Computed values

crystal	symmetry	case	method	remark	result
4H-SiC	No. 186	W_{C}, on the 2b lattice site, (x, y, z) = (1/3, 2/3, 0.44)	hybrid DFT (HSE06)	further charges may be stable	emission width at 300 K (hole capture at charge 0) 0.35 eV
Hg3BeTe4	No. 121	v_{Te}	DD-RSH-CAM	further charges may be stable	transition level above valence band (+2/0) 0.42 eV; transition level below conduction band (+2/0) 0.62 eV; transition level above valence band (0/-2) 0.95 eV; transition level below conduction band (0/-2) 0.09 eV
In0.65Sc0.35TaO4	No. 13	disordered solid solution	DFT (r2SCAN)	-	mean nearest neighbour distances (In–O) 2.17 Å; mean nearest neighbour distances (Sc–O) 2.13 Å
Mg0.867Pt0.133S	No. 225	disordered solid solution	DFT (r2SCAN)	-	mean nearest neighbour distances (Mg–S) 2.63 Å; mean nearest neighbour distances (Pt–S) 2.60 Å
Zr3O3N2	No. 63	Al_{Zr}, Wyck. 4c, x/a = 0, y/b = 0.19, z/c = 0.25	DD-RSH-CAM	further charges may be stable	transition level above valence band (0/-1) 1.13 eV; transition level below conduction band (0/-1) 3.69 eV
full-Heusler LuNi2Sn	-	(111) surface plane, Lu termination above Ni	DFT (r2SCAN)	-	work function 2.74 eV
GdV0.25Ga0.75O3	No. 62	disordered solid solution	r²SCAN+U	-	formation energy -3.08 eV per atom
Cd4TeSe3	No. 215	(210) surface plane, half a plane of Se termination above Cd	r²SCAN+rVV10	-	calculated gap at face 0.10 eV
RbTaOCl4	No. 5	-	r²SCAN+rVV10	-	volume 24.3 Å³ per atom
ilmenite-type CdGeO3	-	(10-11) surface plane, O termination above Ge	DFT (r2SCAN)	-	surface energy 0.98 J/m²
AlN	-	migration of the Sn_{Al}–v_{Al} pair, charge state -2	RPA+ on r²SCAN's orbitals	this method missed its lab check	migration barrier (within the (0 0 1) plane) 2.72 eV
Nb2SiTe4	P21/c	F on Te's site, site 4e at 0.38 0.52 0.62, in the growth that favours it most	r²SCAN+rVV10 with HSE06 band edges	-	formation energy with Fermi level at valence band top (charge +1) 2.43 eV; formation energy with Fermi level at valence band top (charge 0) 2.40 eV; formation energy with Fermi level at valence band top (charge -1) 2.67 eV
monoclinic Gd2MoO6	-	(110) surface plane, O termination above O, O, Mo, 2 O, Gd and O	DFT (r2SCAN)	-	moment within spheres of topmost atoms (Gd) 6.78 μB
ZnTa2N4	No. 227	(100) surface plane, half a plane of Zn termination above 2 N	DFT (r2SCAN)	-	filled surface states above valence top 0.32 eV; tensile surface stress averaged over directions -0.9 N/m
YTe2	No. 129	-	r²SCAN+rVV10	-	formation energy -1.38 eV per atom
Ga3O3(PO4)	R3m	F on O's site, site 9b at 0.21 0.79 0.77, in the growth that favours it most	r²SCAN with HSE06 band edges	-	formation energy with Fermi level at valence band top (charge +1) -2.90 eV; formation energy with Fermi level at valence band top (charge 0) 1.96 eV; formation energy with Fermi level at valence band top (charge -1) 6.82 eV
Y2C3	No. 220	dilute solid solution of selenium	DFT (r2SCAN)	it replaces C; with a chemical potential of -0.32 eV for the replaced atom	heat of solution from its element 0.12 eV
InPS4	No. 82	(100) surface plane, S termination above S and InP	DFT (r2SCAN)	-	empty surface states below conduction bottom 0.41 eV; tensile surface stress averaged over directions -0.3 N/m
SrMg3SiN4	No. 88	C_{N}, at (0.05, 0.08, 0.2), Wyckoff 16f	hybrid DFT (HSE06)	-	transition level above valence band (+1/0) 0.83 eV; transition level below conduction band (+1/0) 2.93 eV; transition level above valence band (0/-1) 1.47 eV; transition level below conduction band (0/-1) 2.29 eV
Sr3ScRhO6	No. 167	neutral v_{O}, in the oxygen-rich limit	DFT (r2SCAN)	-	formation energy 4.67 eV
Cu2SiO3	No. 44	(141) surface plane, 2 O termination above Cu and, on the other side, O termination above Cu	DFT (r2SCAN)	-	mean tensile surface stress averaged over directions 0.2 N/m
wurtzite AlSb	P63mc	Al on Sb's site	hybrid DFT (HSE06)	-	transition level above valence band (-1/-2) 0.83 eV; transition level below conduction band (-1/-2) 0.81 eV
Nd2Te3	No. 62	(001) surface plane, half a plane of Nd termination above Te	r²SCAN+rVV10	-	filled surface states above valence top 0.18 eV; tensile surface stress averaged over directions 0.3 N/m
monoclinic ZrO2	P21/c	C on O's site next to interstitial H	hybrid DFT (HSE06)	-	binding energy (positive if they attract) (Fermi level at mid-gap) 0.72 eV; binding energy (positive if they attract) (Fermi level at the conduction band's bottom) -0.28 eV; binding energy (positive if they attract) (between neutral defects) 3.30 eV
BaMg2PtAg	No. 107	(110) surface plane, 2 Mg termination above BaPtAg	DFT (r2SCAN)	-	work function 3.49 eV
inverse Heusler Fe2CoGe	-	(100) surface plane, half a plane of FeGe termination above FeCo	DFT (r2SCAN)	-	work function 4.30 eV
Pd(SO4)2	C2/m	(010) surface, ending in 2 O over PdS2O4, from the bulk band edges	r²SCAN+rVV10	-	ionization potential 8.47 eV
ZnBe3Se4	P-43m	N on Se's site	r²SCAN with HSE06 band edges	-	transition level above valence band (0/-1) 0.19 eV; transition level below conduction band (0/-1) 3.37 eV
CuRuF7	No. 74	(101) surface plane, 2 F termination above 2 F and 2 F, from the bulk band edges	hybrid DFT (HSE06)	-	electron affinity 7.44 eV
HgZn2S3	Fdd2	self-trapped electron	DFT (r2SCAN)	no self-trapped carrier was found	trapping energy 0.00 eV
Ca3WO6	R-3	N on O's site, site 18f at 0.03 0.18 0.9	r²SCAN with HSE06 band edges	-	transition level above valence band (0/-1) 1.93 eV; transition level below conduction band (0/-1) 2.94 eV
Sc5Se7	No. 12	(010) surface plane, Sc5Se7 termination above Sc5Se7	DFT (r2SCAN)	-	work function 4.00 eV